First-principles data

* C12H2Cl2N8O14 [P21/c]: r2SCAN+rVV10 mean Bader basin volume (C) 8.3 Å³, mean Bader basin volume (H) 1.6 Å³, mean Bader basin volume (O) 16.1 Å³, mean Bader basin volume (N) 8.0 Å³, mean Bader basin volume (Cl) 27.5 Å³
* intermetallic Pd2AuBi2 [Immm, #71]: r2SCAN mean Bader basin volume (Pd) 18.3 Å³, mean Bader basin volume (Au) 21.6 Å³, mean Bader basin volume (Bi) 23.7 Å³
* mercury tin arsenide HgSn2As2 [R-3m, #166]: r2SCAN+rVV10 mean Bader basin volume (Hg) 28.4 Å³, mean Bader basin volume (Sn) 23.3 Å³, mean Bader basin volume (As) 26.0 Å³
* Co2SiO4 [Imma, #74]: r2SCAN+U mean Bader basin volume (Co) 8.7 Å³, mean Bader basin volume (Si) 2.9 Å³, mean Bader basin volume (O) 12.2 Å³